First-principles data

hydrogen-terminated silicon (111) surface (one H per topmost atom) after uptake of 1.7 HCl per square nanometer, recoil ejection of SiH2 from the surface, SiH2 recoiling as a unit along the outward normal, bound to the surface by 2 Si–Si bonds, its Si initially 0.93 Å below the uppermost atom, 1.15 nm² supercell at 0 K by r²SCAN (remark: this method missed its lab check on differences between elements' cohesive energies) => energy cost of removing a neutral SiH2 group with both fragment and surface held rigid 5.00 eV
(2×1)-reconstructed Si0.5Ge0.5(100) surface with one H bonded to each dimer atom and 2.4 HCl per nm² added afterward, recoil ejection of SiCl3 from the surface, T = 0 K, supercell area 1.22 nm², outward normal recoil of the whole SiCl3 species, with its Si atom 1.08 Å deeper than the topmost atom and 1 Si–Ge bond to the surface by r2SCAN+rVV10 on r2SCAN geometries (remark: not checked against measurements) => energy cost of removing a neutral SiCl3 group with both fragment and surface held rigid 3.04 eV